{"formula": "HfTiFe2Ir2Ga2", "sg": "P-4m2", "xc": "PBEsol", "density of states within about 0.4 eV of the Fermi level [states/eV per atom]": 0.347}
{"formula": "Ti2ZnAl3", "sg": "Cmmm", "case": "(100) surface, 7.7 Å film", "xc": "HSE12s", "theoretical band gap [eV]": 0.00}
{"formula": "Pb4SnTe5", "sg": "I4/mmm", "case": "(100) surface, 9.1 Å film", "observed": "Pb0.8Sn0.2Te (alloy, Fm-3m): band gap = 0.21 eV (300 K, p-type, electrolyte contact, near-surface region, capacitance-voltage extrapolation)", "xc": "HSE06", "theoretical smallest direct gap [eV]": 1.118}
{"formula": "Ba2InGa3Ge4", "sg": "P-4m2", "case": "Cd incorporated on the In sublattice (Cd_In), 1 in 4", "xc": "HSE06", "remark": "doubtful: it includes the strain energy of another functional's geometry", "substitution energy [eV]": -0.20}
{"formula": "Cs4RuO4", "sg": "I4/m", "xc": "PBEsol", "remark": "not the ground state", "bulk modulus [GPa]": 24}
{"formula": "MgZn2S2Te", "sg": "Imm2", "case": "(100) surface, 10.0 Å film", "xc": "HISS", "ionization potential [eV]": 5.97}
{"formula": "MgAg2GeS4", "sg": "Pmn21", "xc": "PBEsol", "shear modulus (Hill average) [GPa]": 16.77, "Young's modulus (Hill average) [GPa]": 46.10, "Poisson's ratio (Hill average)": 0.375}
{"formula": "Ti2VCN2", "sg": "I4/mmm", "case": "neutral N-on-C antisite defect (N_C), 30-atom cell", "xc": "r2SCAN+rVV10", "density of states within about 0.4 eV of the Fermi level [states/eV per atom]": 0.424}
{"formula": "Y5PdCu4", "sg": "P4/mmm", "case": "(110) face, 9.7 Å film", "xc": "HISS", "work function [eV]": 3.24}
{"formula": "CoPt5Ni4", "sg": "P4/mmm", "xc": "PBEsol", "lattice constant a [Å]": 2.675, "lattice constant c [Å]": 17.99}
{"formula": "Y3ZnGa2", "sg": "P4/mmm", "xc": "HSE06", "theoretical band gap [eV]": 0.00}
{"formula": "BaRh6Si4", "sg": "P-6m2", "xc": "PBEsol+DMFT", "largest lasting moment of a d shell in the paramagnet [μB]": 0.039, "largest instantaneous moment of a d shell [μB]": 1.166}
{"formula": "Pd3Al", "sg": "I4/mcm", "case": "Ge incorporated on the Al sublattice (Ge_Al), 1 in 8", "xc": "HSE06", "substitution energy [eV]": 0.83}
{"formula": "MgAg2GeTe4", "sg": "I-42m", "case": "(100) face, 15.8 Å film", "xc": "HSE06", "electron affinity [eV]": 5.26}
{"formula": "Rb2MgMnF6", "sg": "P4/mmm", "xc": "optB86b-vdW+U", "remark": "not the ground state", "largest spin moment on one atom [μB]": 4.713}
{"formula": "TiCuAl2", "sg": "R-3m", "case": "(11-20) face, 7.1 Å film", "xc": "r2SCAN", "density of states within about 0.2 eV of the Fermi level [states/eV per atom]": 0.737}
{"formula": "Hf4NbC2N3", "sg": "Cm", "case": "neutral missing Hf atom (v_Hf) (site 4 of 4), 30-atom cell, from the pure elements", "xc": "PBEsol", "formation energy [eV]": 4.21}
{"formula": "MoAl5", "sg": "P6322", "case": "Ag incorporated on the Mo sublattice (Ag_Mo), 1 in 6", "xc": "BEEF-vdW", "density of states within about 0.4 eV of the Fermi level [states/eV per atom]": 0.282}
{"formula": "Hf3TiS5Se3", "sg": "Cm", "xc": "rVV10", "mean spacing of the layers [Å]": 5.968}
{"formula": "ReO3-type CaZrF6", "case": "(001) face, 4.3 Å film", "xc": "LDA", "surface energy [J/m2]": 0.49}
{"formula": "CsKIn2Pb2", "sg": "P4mm", "case": "neutral Cs interstitial (Cs_i), 24-atom cell", "xc": "LDA", "remark": "doubtful", "density of states within about 0.4 eV of the Fermi level [states/eV per atom]": 0.234}
{"formula": "TaV4Ga3", "sg": "Immm", "xc": "PBEsol", "volume [Å³/atom]": 14.1}
{"formula": "Ir4RhAl5", "sg": "P4/mmm", "xc": "HSE06", "theoretical band gap [eV]": 0.00}
{"formula": "Au6In2BiSb3", "sg": "Pm", "xc": "r2SCAN", "density of states within about 0.4 eV of the Fermi level [states/eV per atom]": 0.350, "energy of mixing from Au3InBi2 and Au3InSb2 in the Cmcm structure [meV/atom]": -1.380}
{"formula": "SrAsH", "sg": "P21/m", "case": "(110) surface, 9.5 Å film", "xc": "HISS", "electron affinity [eV]": 2.31}
{"formula": "V2OH2F2", "sg": "C2/c", "xc": "HISS", "largest spin moment on one atom [μB]": 1.565}
{"formula": "Ba3Ga2Si2", "sg": "Immm", "case": "neutral Ar at an interstitial site (Ar_i), 35-atom cell", "xc": "HSE06", "density of states within about 0.4 eV of the Fermi level [states/eV per atom]": 0.296}
{"formula": "ZrNbSb", "sg": "Pnma", "case": "(100) face, 11.0 Å film", "xc": "optB88-vdW", "work function [eV]": 3.29}
{"formula": "Pt2CuAgBi4", "sg": "P2/m", "xc": "optB88-vdW", "remark": "doubtful: it includes the strain energy of another functional's geometry", "energy of mixing from PtAgBi2 and PtCuBi2 in the P-3m1 structure [meV/atom]": 13.15}
{"formula": "Mn3Ge", "sg": "P63/mmc", "case": "(0001) surface, 4.1 Å film", "xc": "PBEsol", "magnetic moment [μB/atom]": 0.68}
{"formula": "TaMn2Cr3", "sg": "Amm2", "xc": "PBEsol", "density [g/cm³]": 10.31, "mean distance to the nearest neighbour [Å]": 2.421, "lattice constant a [Å]": 2.891, "lattice constant b [Å]": 4.071, "lattice constant c [Å]": 12.22, "mean distance from Cr to its 8 nearest neighbours [Å]": 2.482}
{"formula": "SnAu2InBi", "sg": "P3m1", "xc": "r2SCAN", "formation energy [eV/atom]": -0.03}